First-principles data

When a (0001)-oriented surface of D019 SnMg3 (top layer SnMg3, then SnMg3) is calculated with DFT-r2SCAN, the surface energy σ is 0.55 J/m².

We ran DD-RSH-CAM on a native Ta interstitial in wolframite-type scandium tantalate (remark: further charges may be stable) and found that its (3+/5+) CTL above the VBM is 3.94 eV, its (3+/5+) CTL below the CBM is 3.13 eV, its (2+/3+) CTL above the VBM is 4.61 eV, its (2+/3+) CTL below the CBM is 2.47 eV, its (+/2+) CTL above the VBM is 4.73 eV and its (+/2+) CTL below the CBM is 2.35 eV.

When a (10-10)-oriented surface of yttrium scandate (space group P6_3/mmc) (top layer ScO2, then Y2O2, from the bulk band edges) is calculated with DFT-HSE06, the ionization potential (IP) is 6.45 eV.

When a Si dopant on a Ga site complexed with a Te dopant on an As site in CuAu-type In0.5Ga0.5As (ordered alloy) is calculated with DFT-r2SCAN, the E_bind (Si_{Ga}^+ + Te_{As}^+ → (Si_{Ga}–Te_{As})^2+, > 0 is attractive) is -0.45 eV.

We ran r2SCAN+U on the (010) surface of K3Co2F7 (space group C2) (ending in K3Co2F7 over K3Co2F7) and found that its surface energy σ is 0.48 J/m².

When a (100)-oriented surface of yttrium dialuminide (space group Fd-3m) (top layer half a layer of Y, then 2 Al) is calculated with DFT-r2SCAN, the direction-averaged surface stress (tensile positive) is 1.1 N/m.

When a random alloy of Hf0.375Zr0.625SiO4 (space group I41/amd) is calculated with DFT-r2SCAN, the formation energy per atom is -3.43 eV atom⁻¹.

When an interstitial Cu atom in cristobalite-type boron phosphate (growth conditions giving the lowest defect formation energy) is calculated with r2SCAN with HSE06 band edges (remark: further charges may be stable), the formation energy with the Fermi level at midgap is 2.63 eV.

When S on Ge's site in Rb2GeS3 (space group C2/m) is calculated with r2SCAN+rVV10 with HSE06 band edges, the (2-/-) CTL above the VBM is 2.62 eV and the (2-/-) CTL below the CBM is 0.77 eV.

We ran r2SCAN+rVV10 with HSE06 band edges on a C dopant on an O site in romarchite (tin monoxide) (remark: further charges may be stable) and found that its unpaired-spin count for q = -1 is 1 and its unpaired-spin count for q = -2 is 0.00.

When a F dopant on a S site in 3R-tungsten disulfide (space group R3m) (lattice site 3a (0 0 0.42), growth environment most favourable for its incorporation) is calculated with r2SCAN+rVV10 with HSE06 band edges, the formation energy in the +1 charge state with the Fermi level at the valence band maximum is 1.03 eV, the formation energy in the 0 charge state with the Fermi level at the valence band maximum is 1.82 eV, the formation energy in the -1 charge state with the Fermi level at the valence band maximum is 3.07 eV, the formation energy in the -2 charge state with the Fermi level at the valence band maximum is 5.00 eV and the formation energy in the -3 charge state with the Fermi level at the valence band maximum is 7.08 eV.

We ran DFT-r2SCAN on a (112)-oriented surface of Ta5Ge3 (space group I4/mcm) (top layer Ta2Ge4, then Ge) and found that its vacuum work function is 4.49 eV.